DFT results

B2 NiAl, -2% uniaxial strain along [110] by r²SCAN+rVV10 → average DOS within approximately ±0.2 eV of the Fermi level 0.411 states/eV per atom, mean carrier speed at the Fermi energy 7.081 10⁵ m/s
delta′-NbN in P63/mmc, +0.8% uniaxial strain along [0001] by PET-MAD-S 1.6 (machine-learned potential) → lowest ω_opt(Γ) (< 0 if imaginary) 175.4 1/cm
ScZnAlO4 in R3m, -1% biaxial strain in the (0001) plane by MACE-MPA-0 (machine-learned potential) → lowest ω_opt(Γ) (< 0 if imaginary) 104.8 1/cm
IrAu in Pm-3m, no. 221 by SevenNet-0 (machine-learned potential) → cell volume per atom 16 Å³/atom
ZnSiN2 in R3m, no. 160, -1.6% biaxial strain in the (0001) plane by PET-OMAD-S (machine-learned potential) → cell volume per atom 10 Å³/atom
HfZrS2Se2 in P3m1, -1.2% biaxial strain in the (0001) plane by LDA+SOC → strain energy Es 3.026 meV per atom, direction-averaged in-plane stress σip (positive for tension) -1.820 GPa
ZrTiSnSe6, sheet by DFT (PBE) → IP 5.7 eV
spinel Ge3N4 by DFT (PBE) → cell volume per atom 10 Å³/atom